{"compound": "Co6AlGe", "space_group": "P4/mmm", "system": "Al_Co^× defect (site 3 of 3), supercell size: 32 atoms, reference: pure elements", "method": "PET-OMat-S (machine-learned potential)", "E_f [eV]": 0.32}
{"compound": "ScGa2AlN4", "space_group": "Amm2", "system": "V_Al^× defect, supercell size: 32 atoms, reference: pure elements", "method": "DFT (r2SCAN)", "E_f [eV]": 8.95}
{"compound": "NbW2Mo5", "space_group": "I4/mmm", "system": "Mo_W^× defect, supercell size: 32 atoms, reference: pure elements", "method": "rev-vdW-DF2", "remark": "doubtful: it includes the strain energy of another functional's geometry", "E_f [eV]": 0.01}
{"compound": "LaHfGe3", "space_group": "P6_3/mmc", "system": "V_La^× defect, supercell size: 30 atoms, reference: pure elements", "method": "PET-MAD-S 1.6 (machine-learned potential)", "E_f [eV]": 4.80}
{"compound": "MgCo2BiO6", "space_group": "R3", "system": "V_Bi^× defect, supercell size: 40 atoms, reference: pure elements", "method": "MS-PBEl", "remark": "doubtful: it includes the strain energy of another functional's geometry", "E_f [eV]": 3.81}
{"compound": "Cd6SSe4Te", "space_group": "Cm", "system": "Te_Se^× defect (site 1 of 4), supercell size: 36 atoms, reference: pure elements", "method": "SevenNet-0 (machine-learned potential)", "E_f [eV]": 0.40}
{"compound": "Ca2Cu7Al3", "space_group": "P2/m", "system": "Al_Cu^× defect (site 1 of 5), supercell size: 24 atoms, reference: pure elements", "method": "r2SCAN-L", "remark": "doubtful: it includes the strain energy of another functional's geometry", "E_f [eV]": -0.41}
{"compound": "MgZnO2", "space_group": "C222", "system": "V_O^× defect (site 1 of 2), supercell size: 24 atoms, reference: pure elements", "method": "LAK", "remark": "doubtful: it includes the strain energy of another functional's geometry", "E_f [eV]": 5.40}
{"compound": "Zr3AlO", "space_group": "Cmcm", "system": "neutral Zr vacancy (15-fold site), 30-atom cell, from the pure elements", "method": "r2SCAN+SOC", "E_f [eV]": 2.74}
{"compound": "ZrTeS4", "system": "Te_Zr^× defect in a sheet, supercell size: 36 atoms, reference: pure elements", "method": "DFT (r2SCAN)", "E_f [eV]": 5.73}
{"compound": "Ta4Nb4AsP7", "space_group": "Cm", "system": "Ta_Nb^× defect (site 3 of 4), supercell size: 32 atoms, reference: pure elements", "method": "r2SCAN+SOC", "remark": "doubtful: it includes the strain energy of another functional's geometry", "E_f [eV]": 0.18}
{"compound": "La3Cu4P4O2", "space_group": "I4/mmm", "system": "Cu_P^× defect (4-fold site), supercell size: 26 atoms, reference: pure elements", "method": "N12", "remark": "doubtful: it includes the strain energy of another functional's geometry", "E_f [eV]": 1.83}